DFT results

DFT (r2SCAN) run on rhombohedral Mg3Rh2Sn2 [R-3m] finished: ratio of absorption cross-section to particle volume for a small sphere suspended in water at wavelengths of 400 to 700 nm = 21 μm²/μm³, ratio of absorption cross-section to particle volume for a small sphere suspended in water at wavelengths of 700 to 1350 nm = 5.4 μm²/μm³
r²SCAN+rVV10 run on orthorhombic LaY2As3 [Immm] finished: ratio of absorption cross-section to particle volume for a small sphere suspended in water at wavelengths of 400 to 700 nm = 11 μm²/μm³, ratio of absorption cross-section to particle volume for a small sphere suspended in water at wavelengths of 700 to 1350 nm = 4.2 μm²/μm³
DFT (r2SCAN) run on hexagonal DyV6Sn6 [P6/mmm] finished: ratio of absorption cross-section to particle volume for a small sphere suspended in water at wavelengths of 400 to 700 nm = 14 μm²/μm³, ratio of absorption cross-section to particle volume for a small sphere suspended in water at wavelengths of 700 to 1350 nm = 5.6 μm²/μm³
DFT (r2SCAN) run on tetragonal Ba2Pd4InSn3 [P-4m2] finished: ratio of absorption cross-section to particle volume for a small sphere suspended in water at wavelengths of 400 to 700 nm = 35 μm²/μm³, ratio of absorption cross-section to particle volume for a small sphere suspended in water at wavelengths of 700 to 1350 nm = 5.2 μm²/μm³
r²SCAN+rVV10 run on Rb3Ag2PdBr9 [P-3m1] finished: ratio of absorption cross-section to particle volume for a small sphere suspended in water at wavelengths of 400 to 700 nm = 28 μm²/μm³, ratio of absorption cross-section to particle volume for a small sphere suspended in water at wavelengths of 700 to 1350 nm = 21 μm²/μm³
DFT (r2SCAN) run on Nb2MoRu [P4/mmm] finished: ratio of absorption cross-section to particle volume for a small sphere suspended in water at wavelengths of 400 to 700 nm = 9.4 μm²/μm³, ratio of absorption cross-section to particle volume for a small sphere suspended in water at wavelengths of 700 to 1350 nm = 2.3 μm²/μm³
DFT (r2SCAN) run on Zr3Rh9Sn3Si2 [P-62m] finished: ratio of absorption cross-section to particle volume for a small sphere suspended in water at wavelengths of 400 to 700 nm = 13 μm²/μm³, ratio of absorption cross-section to particle volume for a small sphere suspended in water at wavelengths of 700 to 1350 nm = 4.7 μm²/μm³
DFT (r2SCAN) run on monoclinic La8IrCu2 [C2/m] finished: ratio of absorption cross-section to particle volume for a small sphere suspended in water at wavelengths of 400 to 700 nm = 18 μm²/μm³, ratio of absorption cross-section to particle volume for a small sphere suspended in water at wavelengths of 700 to 1350 nm = 3.8 μm²/μm³
DFT (r2SCAN) run on orthorhombic WRh2Pd [Pmmn] finished: ratio of absorption cross-section to particle volume for a small sphere suspended in water at wavelengths of 400 to 700 nm = 6.4 μm²/μm³, ratio of absorption cross-section to particle volume for a small sphere suspended in water at wavelengths of 700 to 1350 nm = 3.1 μm²/μm³
DFT (r2SCAN) run on Rh5Ir [C2/m] finished: ratio of absorption cross-section to particle volume for a small sphere suspended in water at wavelengths of 400 to 700 nm = 6.3 μm²/μm³, ratio of absorption cross-section to particle volume for a small sphere suspended in water at wavelengths of 700 to 1350 nm = 1.5 μm²/μm³
DFT (r2SCAN) run on PtB [I4/mmm] finished: ratio of absorption cross-section to particle volume for a small sphere suspended in water at wavelengths of 400 to 700 nm = 8.2 μm²/μm³, ratio of absorption cross-section to particle volume for a small sphere suspended in water at wavelengths of 700 to 1350 nm = 3.6 μm²/μm³
DFT (r2SCAN) run on monoclinic Ag3Zn3Ga2 [C2/m] finished: ratio of absorption cross-section to particle volume for a small sphere suspended in water at wavelengths of 400 to 700 nm = 8.3 μm²/μm³, ratio of absorption cross-section to particle volume for a small sphere suspended in water at wavelengths of 700 to 1350 nm = 2.3 μm²/μm³
DFT (r2SCAN) run on hexagonal CaFe2Al9 [P6/mmm] finished: ratio of absorption cross-section to particle volume for a small sphere suspended in water at wavelengths of 400 to 700 nm = 9.0 μm²/μm³, ratio of absorption cross-section to particle volume for a small sphere suspended in water at wavelengths of 700 to 1350 nm = 3.5 μm²/μm³
DFT (r2SCAN) run on dhcp Al finished: ratio of absorption cross-section to particle volume for a small sphere suspended in water at wavelengths of 400 to 700 nm = 2.1 μm²/μm³, ratio of absorption cross-section to particle volume for a small sphere suspended in water at wavelengths of 700 to 1350 nm = 0.66 μm²/μm³
DFT (r2SCAN) run on tetragonal Ca2MgAg2 [P4/mbm] finished: ratio of absorption cross-section to particle volume for a small sphere suspended in water at wavelengths of 400 to 700 nm = 39 μm²/μm³, ratio of absorption cross-section to particle volume for a small sphere suspended in water at wavelengths of 700 to 1350 nm = 3.1 μm²/μm³
DFT (r2SCAN) run on Ba2RhC2 [P-3m1] finished: ratio of absorption cross-section to particle volume for a small sphere suspended in water at wavelengths of 400 to 700 nm = 16 μm²/μm³, ratio of absorption cross-section to particle volume for a small sphere suspended in water at wavelengths of 700 to 1350 nm = 7.0 μm²/μm³
DFT (r2SCAN) run on CaPdGa2Al4 [P4/mmm] finished: ratio of absorption cross-section to particle volume for a small sphere suspended in water at wavelengths of 400 to 700 nm = 12 μm²/μm³, ratio of absorption cross-section to particle volume for a small sphere suspended in water at wavelengths of 700 to 1350 nm = 7.2 μm²/μm³
DFT (r2SCAN) run on hexagonal Ca2LaGa6 [P6/mmm] finished: ratio of absorption cross-section to particle volume for a small sphere suspended in water at wavelengths of 400 to 700 nm = 15 μm²/μm³, ratio of absorption cross-section to particle volume for a small sphere suspended in water at wavelengths of 700 to 1350 nm = 6.8 μm²/μm³
DFT (r2SCAN) run on monoclinic Y3Ni7Si4 [C2/m] finished: ratio of absorption cross-section to particle volume for a small sphere suspended in water at wavelengths of 400 to 700 nm = 18 μm²/μm³, ratio of absorption cross-section to particle volume for a small sphere suspended in water at wavelengths of 700 to 1350 nm = 5.6 μm²/μm³
r²SCAN+rVV10 run on cubic Sr6Sn2NS [Fm-3m] finished: ratio of absorption cross-section to particle volume for a small sphere suspended in water at wavelengths of 400 to 700 nm = 8.5 μm²/μm³, ratio of absorption cross-section to particle volume for a small sphere suspended in water at wavelengths of 700 to 1350 nm = 4.4 μm²/μm³
DFT (r2SCAN) run on orthorhombic Mg6Ag2In [Immm] finished: ratio of absorption cross-section to particle volume for a small sphere suspended in water at wavelengths of 400 to 700 nm = 8.3 μm²/μm³, ratio of absorption cross-section to particle volume for a small sphere suspended in water at wavelengths of 700 to 1350 nm = 1.9 μm²/μm³
DFT (r2SCAN) run on trigonal Zr2Ni3AuAl2 [P3m1] finished: ratio of absorption cross-section to particle volume for a small sphere suspended in water at wavelengths of 400 to 700 nm = 11 μm²/μm³, ratio of absorption cross-section to particle volume for a small sphere suspended in water at wavelengths of 700 to 1350 nm = 7.1 μm²/μm³
DFT (r2SCAN) run on Zr2PdZn [P4/mmm] finished: ratio of absorption cross-section to particle volume for a small sphere suspended in water at wavelengths of 400 to 700 nm = 21 μm²/μm³, ratio of absorption cross-section to particle volume for a small sphere suspended in water at wavelengths of 700 to 1350 nm = 5.3 μm²/μm³
r²SCAN+rVV10 run on cubic Pd3VSe4 [P-43m] finished: ratio of absorption cross-section to particle volume for a small sphere suspended in water at wavelengths of 400 to 700 nm = 18 μm²/μm³, ratio of absorption cross-section to particle volume for a small sphere suspended in water at wavelengths of 700 to 1350 nm = 8.2 μm²/μm³
DFT (r2SCAN) run on monoclinic Sr2AgZnN [P21/m] finished: ratio of absorption cross-section to particle volume for a small sphere suspended in water at wavelengths of 400 to 700 nm = 28 μm²/μm³, ratio of absorption cross-section to particle volume for a small sphere suspended in water at wavelengths of 700 to 1350 nm = 13 μm²/μm³
DFT (r2SCAN) run on La2PdZn7 [P-4m2] finished: ratio of absorption cross-section to particle volume for a small sphere suspended in water at wavelengths of 400 to 700 nm = 25 μm²/μm³, ratio of absorption cross-section to particle volume for a small sphere suspended in water at wavelengths of 700 to 1350 nm = 4.2 μm²/μm³
DFT (r2SCAN) run on orthorhombic Ba2PtGe3 [Fmmm] finished: ratio of absorption cross-section to particle volume for a small sphere suspended in water at wavelengths of 400 to 700 nm = 15 μm²/μm³, ratio of absorption cross-section to particle volume for a small sphere suspended in water at wavelengths of 700 to 1350 nm = 6.7 μm²/μm³
DFT (r2SCAN) run on La5Ru2Pd [I4/mcm] finished: ratio of absorption cross-section to particle volume for a small sphere suspended in water at wavelengths of 400 to 700 nm = 14 μm²/μm³, ratio of absorption cross-section to particle volume for a small sphere suspended in water at wavelengths of 700 to 1350 nm = 4.3 μm²/μm³
DFT (r2SCAN) run on Hf3RhAu2Al3 [P-62m] finished: ratio of absorption cross-section to particle volume for a small sphere suspended in water at wavelengths of 400 to 700 nm = 14 μm²/μm³, ratio of absorption cross-section to particle volume for a small sphere suspended in water at wavelengths of 700 to 1350 nm = 5.1 μm²/μm³
DFT (r2SCAN) run on tetragonal Ta3Mn2Fe [P4/mmm] finished: ratio of absorption cross-section to particle volume for a small sphere suspended in water at wavelengths of 400 to 700 nm = 7.5 μm²/μm³, ratio of absorption cross-section to particle volume for a small sphere suspended in water at wavelengths of 700 to 1350 nm = 3.0 μm²/μm³
DFT (r2SCAN) run on monoclinic Zr2Ta3Si4 [P21/c] finished: ratio of absorption cross-section to particle volume for a small sphere suspended in water at wavelengths of 400 to 700 nm = 15 μm²/μm³, ratio of absorption cross-section to particle volume for a small sphere suspended in water at wavelengths of 700 to 1350 nm = 5.0 μm²/μm³
DFT (r2SCAN) run on Ta8Nb [I4/mmm] finished: ratio of absorption cross-section to particle volume for a small sphere suspended in water at wavelengths of 400 to 700 nm = 19 μm²/μm³, ratio of absorption cross-section to particle volume for a small sphere suspended in water at wavelengths of 700 to 1350 nm = 3.6 μm²/μm³